Computed values

Calculations on a surface Hf atom (bonded to 6 O, and to Cl of the adsorbate; 1.2 Å below the adsorbate-free surface's top heavy atom; one of 5 alike) beside reacted Si2Cl6 (split into Cl4Si2 (on Hf and O) and 2 × Cl (on Hf)) on bare monoclinic HfO2(-111) (coverage 0.76 per nm²) with PBEsol ΔSCF on r2SCAN+rVV10 geometries (remark: its lab check passed, but had no case like this; other products may be lower; less sure for a transition metal in a compound) yield an E<sub>B</sub>(Hf 4f7/2) − E<sub>B</sub>(substrate Hf 4f7/2) of 0.12 eV. Calculations on a substitutional Zn impurity at the Ti site in cubic SrTiO<sub>3</sub> with HSE06 (remark: a charge may not be stable; the host's gap is unsure) yield a double donor level (+2/+1) above E<sub>v</sub> of 0.24 eV and a double donor level (+2/+1) below E<sub>c</sub> of 3.09 eV. With HSE06, we obtain for O on N's site in a stack of amorphous ZrO<sub>2</sub> between TiN(001) electrodes with 5.2 more O per nm² (in the electrode's outer plane at interface 1, at a site bonded to 5 Ti, 8.6×10¹³ per cm²) (remark: one site in one model; not checked against measurements) a ΔE<sub>f</sub> at the gate-electrode Fermi level, O<sub>2</sub> and N<sub>2</sub> molecules as references of -2.54 eV. Calculations on the gas-phase reaction Zr(MeCp)2Me(OMe) + NH3 → Zr(MeCp)2(NH2)(OMe) + CH4 with PBE0-D3(BJ) (remark: not checked against measurements; the barrier from the reactants' complex may be much higher) yield a single-step enthalpy of the transition state relative to separated reactants at 298 K of 82.2 kJ/mol and an entropy of activation at 298 K and 1 bar (elementary step, from separated reactants) of -162 J/(mol K).